Calculated properties

tetragonal Cu2GeSe4(101) surface (I-42m, no. 121), 9.5 Å film by PBEsol -> work function 5.39 eV
LiSc2Ga2 (P4/mbm), (100) surface, 10.3 Å film by rev-vdW-DF2 -> work function 3.63 eV
Ga13C2, (0001)-oriented film, about 12 Å thick, with In for the outermost Ga by revPBE -> work function 3.19 eV
tetragonal WGeSi(100) surface (I4mm, no. 107), 6.5 Å film by PBEsol -> work function 4.91 eV
trigonal RuWAl(11-20) surface (P3m1, no. 156), 7.1 Å film by PBEsol -> work function 4.37 eV
tetragonal CuAgTi2(110) surface (P4mm, no. 99), 6.7 Å film by PBE -> work function 4.24 eV
hexagonal MoPI (P6_3mc, no. 186), 2D sheet, 1 layer by PBE+D3(BJ) (remark: doubtful) -> work function 4.83 eV
Mo2V2Se3Te5 (Pm), sheet, 1 layer by LDA (remark: doubtful) -> work function 4.91 eV
NbWCN (Cm), (010) surface, 8.7 Å film by PBE -> work function 4.23 eV
indium (In), (001)-oriented film, about 11 Å thick, with Al for the outermost In by r2SCAN (remark: doubtful) -> work function 4.46 eV
HfNbN2 (Pmmn), (001) surface, 5.3 Å film by optB88-vdW -> work function 3.19 eV
monoclinic TiZrSi2(010) surface (P2_1/m, no. 11), 3.7 Å film by PBE -> work function 4.02 eV
monoclinic SnTi2ZrTe8 (P2/m, no. 10), 2D sheet, 2 layers by LDA -> work function 5.24 eV
hexagonal SnAuLi(10-10) surface (P6_3/mmc, no. 194), 4.1 Å film by PBE -> work function 4.04 eV
monoclinic NbTaO2S2 (Cm, no. 8), 2D sheet, 2 layers by PBE -> work function 6.10 eV
SrAs (P-62m), (10-10) surface, 21.4 Å film by PBE -> work function 2.19 eV
NbWS4 (Cm), sheet, 2 layers by PBE -> work function 5.98 eV
orthorhombic Fe2GeSi(010) surface (Pmn2_1, no. 31), 16.5 Å film by PBEsol -> work function 4.83 eV
monoclinic TiHfGeSi3(100) surface (C2, no. 5), 6.5 Å film by PBEsol -> work function 4.19 eV
tetragonal RuWN(100) surface (P4/nmm, no. 129), 4.2 Å film by PBE+rVV10L -> work function 4.73 eV
orthorhombic PdPtSi2(010) surface (Pmn2_1, no. 31), 5.5 Å film by vdW-DF -> work function 4.90 eV
Ge2SSe, substitutional Al impurity at the Ge site (next to 2 S and 1 Se) in a sheet, 12.5% Al by PBE (remark: doubtful) -> work function 3.30 eV
orthorhombic Zn3CdS4(010) surface (Amm2, no. 38), 9.3 Å film by PBEsol -> work function 4.88 eV
HfTiS2Se2 (P2/m), sheet, 3 layers by LDA -> work function 5.78 eV